DFT results

| compound | space group | functional | mean longitudinal polar phonon [meV] |
|---|---|---|---|
| PtSiS | Pca21 | r2SCAN | 45 |
| β-tellurium(VI) oxide | - | r2SCAN | 70 |